1. tetragonal dititanium nitride (P4$_2$/mnm), $\mathrm{Br_{i}}$, most stable site, Br next to 8 Ti and 4 N, Br taken from Br2 gas: r²SCAN (remark: not checked against measurements) heat of solution without zero-point correction 3.88 eV, ZPE-corrected solution energy 3.91 eV
2. titanium interstitial in amorphous Si$_3$N$_4$, charge +3, Fermi level at mid-gap, mean over cells' lowest sites: HSE06 on r2SCAN geometries (remark: not checked against measurements; a learned potential made the glass; the guest binds to a flaw of the glass in some cells) E$_{sol}$ (ref. free Ti atom) -3.98 eV
3. amorphous WO3, one Ar atom, at one cell's lowest site, centred 3.17 Å from the nearest atom of the undisturbed glass, closest contact Ar to O 3.24 Å: PBE0-D3(BJ) on r2SCAN+rVV10 geometries (remark: not checked against measurements; a learned potential made the glass; its cells are open ones, with large voids) energy of solution from the gas phase (negative if energetically favourable) -0.26 eV
4. an extra Ni atom in phosphosilicate glass with one P to eight Si, charge -1, Fermi level at mid-gap, mean over cells' lowest sites: DD-PBE0 on r2SCAN geometries (remark: not checked against measurements; the glass is a bond-switching model) E$_{sol}$ (ref. free Ni atom) 0.76 eV
5. IrSi (Pnma), interstitial F, most stable site, F taken from HF with release of H2: PBEsol on rescaled r2SCAN geometries (remark: not checked against measurements) heat of solution without zero-point correction 3.51 eV, solution energy E$_{sol}$ with r²SCAN ZPE 3.46 eV
6. ruthenium interstitial in amorphous As$_2$Se$_3$, charge +3, Fermi level at mid-gap, mean over cells' lowest sites: DD-PBE0 on r2SCAN geometries (remark: not checked against measurements; a learned potential made the glass; charge or spin leaves the guest in some cells; an electronic state is unsure; the guest binds to a flaw of the glass in some cells) E$_{sol}$ (ref. free Ru atom) -4.18 eV
7. cubic OsAl (Pm$\bar{3}$m), $\mathrm{Sn_{Os}}$: RPBE on r2SCAN geometries (remark: not checked against measurements) solution energy of Sn relative to bulk Sn and bulk Os 1.37 eV
8. hexagonal titanium diboride (P6/mmm), one C atom captured by the Ti monovacancy, C next to 3 B, host B displaced off the lattice sites, including the vacancy's formation, C taken from CH4 with release of H2, removed Ti referred to the pure element: r²SCAN (remark: not checked against measurements) heat of solution without zero-point correction 9.21 eV, ZPE-corrected solution energy 8.66 eV
9. sodium interstitial in amorphous Ti$_{47}$N$_{33}$O$_{20}$, relaxed from the largest voids, mean over sites: r²SCAN (remark: not checked against measurements; a learned potential made the glass) solution energy with respect to elemental bulk Na 0.47 eV
10. an extra Co atom in amorphous Al2SiO5, charge 0, mean over cells' lowest sites: r2SCAN+rVV10 on r2SCAN geometries (remark: not checked against measurements; a learned potential made the glass) solution energy with respect to elemental bulk Co 2.62 eV, E$_{sol}$ (ref. free Co atom) -2.28 eV
11. cubic ruthenium monosilicide (Pm$\bar{3}$m), one Ar atom captured by the Ru monovacancy, Ar next to 8 Si and 6 Ru, including the vacancy's formation, Ar taken from Ar gas, removed Ru referred to the pure element: RPBE on rescaled r2SCAN geometries (remark: not checked against measurements) heat of solution without zero-point correction 10.16 eV, solution energy E$_{sol}$ with r²SCAN ZPE 10.20 eV
12. rhenium interstitial in amorphous Ru$_{46}$W$_{28}$N$_{26}$, relaxed from the largest voids, mean over sites: RPBE on r2SCAN geometries (remark: not checked against measurements; a learned potential made the glass; an estimate, as the glass settled further at some sites) solution energy with respect to elemental bulk Re 1.06 eV
13. hexagonal Ti$_2$AlC (P6$_3$/mmc), $\mathrm{Nb_{Al}}$: RPBE on r2SCAN geometries (remark: not checked against measurements) solution energy of Nb relative to bulk Nb and bulk Al 1.74 eV
14. Mo3Si (Pm-3n), Cr on Mo's site: optB86b-vdW on r2SCAN geometries (remark: not checked against measurements) solution energy of Cr relative to bulk Cr and bulk Mo 0.23 eV
15. silicon interstitial in amorphous W$_2$C, relaxed from the largest voids, mean over sites: RPBE on r2SCAN geometries (remark: not checked against measurements; a learned potential made the glass; an estimate, as the glass settled further at some sites; the glass settled further at some sites) solution energy with respect to elemental bulk Si 0.44 eV
16. orthorhombic molybdenum mononitride (Pnma), $\mathrm{Y_{Mo}}$, rich limits set by the pure elements or spontaneous vacancies, ignoring other compounds: optB86b-vdW on r2SCAN geometries (remark: not checked against measurements; the perfect host can distort, which makes this less sure) Y impurity formation energy in the Mo-rich limit, referenced to bulk Y -0.98 eV, Y impurity formation energy in the N-rich limit, referenced to bulk Y -2.06 eV
17. an extra Ni atom in amorphous SiO2 with one OH group to six Si, charge -1, Fermi level at mid-gap, mean over cells' lowest sites: PBEsol on r2SCAN geometries (remark: not checked against measurements; the glass is a bond-switching model; the glass settled further in some cells) solution energy with respect to elemental bulk Ni 4.56 eV, E$_{sol}$ (ref. free Ni atom) -0.90 eV
18. tetragonal iridium dioxide (P4$_2$/mnm), $\mathrm{Ti_{Ir}}$, rich limits set by the pure elements or spontaneous vacancies, ignoring other compounds: optB86b-vdW on r2SCAN geometries (remark: not checked against measurements) Ti impurity formation energy in the Ir-rich limit, referenced to bulk Ti -6.44 eV, Ti impurity formation energy in the O-rich limit, referenced to bulk Ti -9.28 eV
19. an extra Ti atom in amorphous AlN, charge 0, mean over cells' lowest sites: DD-PBE0 on r2SCAN geometries (remark: not checked against measurements; a learned potential made the glass) E$_{sol}$ (ref. free Ti atom) -3.52 eV
20. orthorhombic titanium disilicide (Cmcm), $\mathrm{Mg_{Ti}}$: r²SCAN (remark: not checked against measurements) solution energy of Mg relative to bulk Mg and bulk Ti 3.01 eV
21. cubic Mo$_3$Al (Pm$\bar{3}$n), $\mathrm{Pd_{Al}}$: r²SCAN (remark: not checked against measurements) solution energy of Pd relative to bulk Pd and bulk Al 1.46 eV
22. cubic elemental silver (Fm$\bar{3}$m), $\mathrm{Sb_{Ag}}$: optB86b-vdW on r2SCAN geometries (remark: not checked against measurements) Sb defect formation energy (reference: elemental bulk Sb) 0.08 eV
23. divanadium nitride (V2N) (#162), N-site Ag, lowest-energy inequivalent site: PBEsol on r2SCAN geometries (remark: not checked against measurements) solution energy of Ag relative to bulk Ag and N$_2$ 9.08 eV
24. hexagonal vanadium aluminium carbide (P6$_3$/mmc), $\mathrm{Pd_{V}}$: r²SCAN (remark: not checked against measurements) solution energy of Pd relative to bulk Pd and bulk V 1.95 eV